Calculations on cleavage through a sheet of P on Al sites in the (111) plane of Al [Fm-3m] (3.63 P per nm² or 1 per 4 primitive cells of the plane, neutral cell, cut between atomic planes 2.30 Å apart, with P on the relaxed surface after cleaving) with r²SCAN yield a work function φ (of the face with P) of 4.36 eV. With HSE06 ΔSCF on r2SCAN+rVV10 geometries, we obtain for an O atom (in C6H19HfInN3O2; bonded to H and In; accepting an H bond from O) of the adsorbed product of the step In-O-H* + Hf(NMe2)4 → In-O-Hf(NMe2)3* + HNMe2 (earlier: InMe3 binds at O-H and loses Me as CH4, then H2O replaces the grafted group's Me with OH, releasing CH4 (twice)) on α-cristobalite SiO2(101) with 4.9 single silanols per nm² (coverage 0.61 per nm²) (remark: not checked against measurements; the product may have lower forms) an O 1s BE shift from O with 2 bonded H neighbors in H2O vapor of -2.61 eV. Calculations on the reaction Hf(NEtMe)4 → Hf(NEtMe)3* + NEtMe* (dissociative adsorption) on bare monoclinic HfO2(-111) (1.31 nm² cell) with ωB97M-V//r2SCAN+rVV10 (remark: not checked against measurements; a more strongly bound state lies off this path) yield an adsorption energy prior to reaction, negative for binding of -3.99 eV. Calculations on interstitial H in non-crystalline Ga-Zn oxide of metal ratio Ga:Zn = 5:1 (mean over sites) with HISS (remark: a learned potential made the glass; leaves out levels buried in the valence band, so may be too shallow) yield an occupied Kohn-Sham level of H relative to the CBM, charge state -1 of -3.66 eV. With LAK on r2SCAN geometries, we obtain for an H atom (neighbours Zn at 1.61 Å (which has 3 O), Zn at 1.80 Å (4 O); nearest O at 2.76 and 2.91 Å) at an O vacancy holding one H (charge -1; as H on metal; the missing O was bonded to 1 In and 2 Zn; nearest metals Zn at 1.9 Å, Zn at 2.2 Å, In at 2.4 Å, In at 2.8 Å and Zn at 3.1 Å) in amorphous multicomponent oxide with In, Ga and Zn cations in a mole ratio of 2:1:3 (remark: such values missed their lab check, which had only other elements; a learned potential made the glass; it may ionize in a larger cell; metals trap two of the electrons, and in HSE06 such forms are almost never as stable as charge +1) a nuclear quadrupole coupling constant C_Q of ²H of 0.061 MHz and an electric-field-gradient (EFG) asymmetry η of 0.44. Calculations on a Ge3≡Ge• dangling bond near the GeO2/Ge(001) interface (1.5 Å into the Ge from interface 2, total charge 0, reaction: Ge• + HF → Ge-F + H) with HISS + transition-state theory with a kT/h prefactor (remark: one path at one site in one model; the released atom ends up bonded, not free; more than one step, with one saddle converged; not checked against measurements) yield a base-10 logarithm of the reverse rate constant (s⁻¹) including zero-point energy at 125 °C of 3.5 and a base-10 logarithm of the reverse rate constant (s⁻¹) including zero-point energy at 400 °C of 7.6. Calculations on a Zn atom (bonded to 4 O; 2.81 Å from the defect) at an O vacancy (charge +2; the missing O was bonded to 2 In and 1 Ga; nearest metals In at 2.6 Å, In at 2.6 Å, Zn at 2.8 Å, In at 2.9 Å and Ga at 3.1 Å) in amorphous phase of InGaZnO4 (270 K/ps quench) with r²SCAN (remark: such values missed their lab check; a learned potential made the glass) yield a ⁶⁷Zn quadrupolar coupling constant C_Q of 23.0 MHz and an electric-field-gradient (EFG) asymmetry η of 0.41. Calculations on Be-doped rock-salt MgO (4 Be replacing Mg in 16 formula units) (one quasi-random cell, (111) film clamped to the lattice of VN, space group P1, pseudocubic axes a ≤ b ≤ c) with LDA (remark: the same calculation in r2SCAN+rVV10 missed its lab check; for one orientation of the dopants; r2SCAN+rVV10 missed a lab check of how strain shifts anatase's soft mode) yield a frequency of the a-polarised soft phonon of 379 1/cm, a soft-mode frequency (E ∥ b) of 420 1/cm, a soft-mode frequency along the c axis of 432 1/cm, a soft-mode share of the a-axis lattice permittivity of 0.07, a soft-mode fraction of the ionic dielectric tensor component ε_ion,bb of 0.12 and a ratio of the soft-mode dielectric strength to the ionic permittivity along c of 0.12. With harmonic transition-state theory on RPBE//rev-vdW-DF2, we obtain for the elementary step *IrCl(CO)3 + *Al → *Ir(CO)3 + *AlCl on the Al–Ir-terminated (110) surface of IrAl (remark: only an estimate, as no saddle converged) a log10 of the forward rate constant in s⁻¹ at 200 °C, per site at unit coverages of 13.0, a log10 of the forward rate constant in s⁻¹ at 300 °C, per site at unit coverages of 13.1, a log10 of the forward rate constant in s⁻¹ at 400 °C, per site at unit coverages of 13.1 and a 300 °C reverse rate constant per site at unit coverages, log10(k/s⁻¹) of -7.1. With r²SCAN, we obtain for the N-for-O substitution in amorphous Ga-Zn oxide with 1 Ga to every 2 Zn (at an O site originally bonded to Ga at 1.86 Å, Ga at 1.87 Å, Zn at 2.00 Å) (remark: a learned potential made the glass; not checked against measurements, and a related check on crystals missed; one site in one model) a (1-/1+) transition level above the valence band of 0.56 eV. Calculations on the gas-phase addition Ta((CH3)3CN)(N(CH3)2)3 + H2 → TaH((CH3)3CNH)(N(CH3)2)3 with ωB97M-V//ωB97X-D3(BJ) yield an Eckart tunneling correction factor for the highest transition state at 100 °C of 6.6, an Eckart tunneling correction factor for the highest transition state at 200 °C of 2.8, an Eckart tunneling correction factor for the highest transition state at 300 °C of 2 and an Eckart tunneling correction factor for the highest transition state at 400 °C of 1.6. With HSE06, we obtain for an O vacancy (charge +1; the missing O was bonded to 3 In and 1 Ga; nearest metals In at 1.6 Å, Ga at 2.0 Å, In at 2.5 Å, In at 2.7 Å and Zn at 3.3 Å) in amorphous multicomponent oxide with In, Ga and Zn cations in a mole ratio of 3:2:1 (remark: not checked against measurements; a learned potential made the glass; it may ionize in a larger cell) an energy measured from the midpoint of the two neighbouring charge states' energies (never thermodynamically stable if positive) of 0.53 eV. With DD-r2SCAN, we obtain for S_Si–Ni_i in silicon (Si) (net spin 0 μB at charge 0 and 1 μB at charge -1, in a metastable form at charge 0) (remark: it has rearranged away from the named sites) an acceptor ionization energy (1-/0) of 0.71 eV and a (1-/0) acceptor level below the conduction band of 0.44 eV. Calculations on gallium-doped Hf0.5Zr0.5O2 in the polar Pca2_1 phase, Ga on 6.25% of cation sites with compensating V_O on 1.56% of O sites ((111) film at 0% biaxial strain, one quasi-random Hf15Zr15Ga2O63 cell) with GGA-PBEsol (remark: not checked against measurements) yield a lattice parameter a of 5.237 angstrom, a b of 5.022 angstrom and a lattice parameter c of 5.048 angstrom. Calculations on a pair of neutral Ru and Cd atoms in vacuum (lowest electronic state found, classical scattering by the repulsive part of the potential, by centre-of-mass energy) with scalar-relativistic PBE0 (remark: not checked against measurements) yield a transport cross section at 100 eV of 5.11 Å², a transport cross section at 300 eV of 3.24 Å², a transport cross section at 1000 eV of 1.84 Å² and a transport cross section at 3000 eV of 1.02 Å². Calculations on an isolated slab with 5 metal-atom layers built from bulk P21/c ZrO2 in the (-111) orientation (1×2 cell, bare) with one-shot HSE06 on r2SCAN+rVV10 orbitals and geometries (remark: not checked against measurements; the k-mesh can miss a band edge) yield an average ionization potential of the two surfaces of 7.59 eV, an electron affinity E_vac − EC (avg. of both sides) of 2.48 eV and a theoretical electronic band gap (counting any surface states) of 5.11 eV. With PBE0-D3(BJ)/SMD//B3LYP-D4, we obtain for Si–N scission by OH⁻(aq) at SiF2-NH in cyclo-SiF2NH(SiH2NH)2 (Si3N4 cluster model) (3 further explicit waters, etchant at 1 mol/L, an alternative to the lowest path found, associative path) (remark: this method missed its lab check; ωB97M-V's Si-N barriers are far below those from measured etch rates) a largest free energy barrier at 25 °C measured from the reactants or any preceding minimum of 59.0 kJ mol⁻¹. With transition-state theory on r2SCAN+rVV10, we obtain for one HCl molecule in porous organosilicate glass (SiCOH) with two methyl groups to three Si (modelled as Si27C18O45H54) (at one cell's bottleneck, centred 2.37 Å from the nearest atom of the undisturbed glass, closest contact H to H 2.27 Å) (remark: not checked against measurements; the glass is a bond-switching model; may hold only below about 10^5 Pa; a lower path may be missing; uncertain by an order of magnitude or more; a real film may be far more permeable) a decimal logarithm of the permeability P (mol m⁻¹ s⁻¹ Pa⁻¹) of that simulation cell in the dilute-gas limit at 25 °C of -9.9. Calculations on the reaction Ru(CH3C(O)CHC(CH2)O)* → Ru* + CH3C(O)CHC(CH2)O* on Ru(0001) with rev-vdW-DF2 (remark: this method missed its lab check) yield a transition-state energy relative to the adsorbed reactant of 0.51 eV. With r²SCAN, we obtain for the point defect Rh_Ga in gallium nitride (GaN) (net spin 2 μB at charge 0 and 3 μB at charge -1) (remark: this method missed its lab check) an acceptor ionization energy (1-/0) of 1.65 eV and a (1-/0) acceptor level below the conduction band of 0.72 eV. Calculations on antimony on a selenium site at a coherent twin boundary (CTB) on (111) in zinc selenide (ZnSe) [F-43m] (a rotation twin, charge -1) with PBEsol on r2SCAN geometries (remark: not checked against measurements) yield a dopant segregation energy at the site closest to the fault plane, taken from the side of the polar fault with the lower dopant energy, negative values meaning segregation is favored of 0.008 eV and a minimum segregation energy over sites near the planar fault, for the side of the polar fault on which the defect has the lower energy, negative if bound to the fault of 0.003 eV. Calculations on the etch step ClF3(g) → ClF2 (on 1 O) + F (on 1 Mo) (ClF3 breaking its Cl-F bond) on MoO3(010) (α phase, bare surface) (1.29 nm² cell) with transition-state theory on RPBE//r2SCAN+rVV10 (remark: not checked against measurements; the slab may be too thin) yield a lg(r/s⁻¹) per free surface site at 25 °C, starting from the gas at a pressure of 1 Torr of -15.2, a lg(r/s⁻¹) per free surface site at 250 °C, starting from the gas at a pressure of 1 Torr of -8.6 and a lg(r/s⁻¹) per free surface site at 600 °C, starting from the gas at a pressure of 1 Torr of -4.8. With ωB97X-D3(BJ), we obtain for gaseous GaCl2(NMe3) (name: dichloro(trimethylamine)gallium) a ZPE correction of 3.453 eV. Calculations on the aqueous cleavage of the Si-N bond of Si(NHSiH3)(OSiH3)(OH)-NHSiH3 (a cluster model of silicon oxynitride) by HF with H3O⁺ (3 further explicit waters, etchant at 1 mol/L, its parts already together, associative path) with ωB97M-V/SMD//B3LYP-D4 (remark: this method missed its lab check; no saddle was found, so a constrained structure stands in for it) yield a G(TS3, Si-N breaking) − ΣG(isolated reactants) at 25 °C of -9.7 kJ mol⁻¹.